{"compound": "threefold-coordinated oxygen vacancy adjacent to Ti in HfO₂ at Δμ(O) = −1.7 eV", "method": "VASP (HSE06 single points, Freysoldt)", "remark": "Fermi level 2 eV below the conduction edge", "E_form [eV]": 4.21}
{"compound": "threefold vacancy beside Y in ZrO2 at Δμ(O) = −4.5 eV", "method": "VASP (HSE06 single points, Freysoldt)", "remark": "Fermi level 2 eV below the conduction edge", "E_form [eV]": 1.22}